{"compound": "FeZn3Te4", "space_group": "P-42m", "method": "r2SCAN", "formation energy per atom [eV/atom]": -0.40}